Calculated properties

r²SCAN+rVV10 gives Ce$_6$PaS$_{12}$ (space group R-3) a mean Bader basin volume (Ce) of 20.1 Å³, a mean Bader basin volume (Pa) of 18.7 Å³ and a mean Bader basin volume (S) of 30.1 Å³.

r2SCAN meta-GGA gives recoil-free γ-ray resonance absorption by antimony-121 in EuTiSbO6 (space group P312, No. 149) an isomer shift against InSb (Sb) of 8.20 mm/s, a quadrupole coupling (Sb) of -1.08 mm/s, a field gradient Vzz (Sb) of 2.46 ×10²¹ V/m² and a field gradient's asymmetry (Sb) of 0.00.

r2SCAN meta-GGA gives FeNi$_2$Cu (space group Pmmm) a width of hyperbolic range of 0.00 eV and a mean interband ε2 from 800 to 2500 nm of 28.

r²SCAN+rVV10 predicts that Ba2RhBiN (space group P4/mmm) has an interband ε2 (3 eV) of 9.3 and an interband ε2 (5 eV) of 6.2.

r²SCAN+rVV10 gives C$_3$H$_5$N$_3$O$_8$ (space group Cmc2$_1$) an electron effective mass of 11.00 electron masses.

r²SCAN+U predicts that K$_2$UBrCl$_6$ (space group P1) has an electron mass (at 2° from b) of 4.7 m_e and an electron mass (at 5° from [10−1]) of 34 m_e.

HSE06 hybrid DFT gives CuAu-ordered In$_{0.5}$Al$_{0.5}$As (space group P-4m2) a theoretical least direct gap of 1.53 eV and a theoretical band gap with spin-orbit coupling of 1.43 eV.

r2SCAN meta-GGA gives CrPd$_6$Ga (space group P4/mmm) a shear modulus of 52.4 GPa, a Young's modulus of 143 GPa, a Poisson ratio of 0.36, a density of 10.8 g/cm³, a hydrostatic bulk modulus of 172 GPa and a universal anisotropy index of 1.5.

r2SCAN meta-GGA gives InNb6Te3Se5 (space group P-6) (remark: metallic, and in good metals electrons carry most of the heat) a bulk over shear modulus of 1.67, a longitudinal sound speed of 4.42 km/s, a transverse sound speed of 2.55 km/s, a mean sound speed of 2.83 km/s, a Debye temperature of 301 K and a minimum lattice thermal conductivity of 0.68 W/(m K).

r²SCAN+U+rVV10 predicts that CoC$_8$O$_4$F$_4$·4H$_2$O (space group P-1) has a formation energy of -0.99 eV per atom.

r2SCAN meta-GGA predicts that NaSi2N3 (space group Cmc21) has an elastic constant (C44) of 142 GPa, an elastic constant (C55) of 96.5 GPa and an elastic constant (C66) of 98.5 GPa.

r²SCAN+rVV10 gives C14H8MnN8 (space group C2/c) a formation energy of 0.07 eV per atom.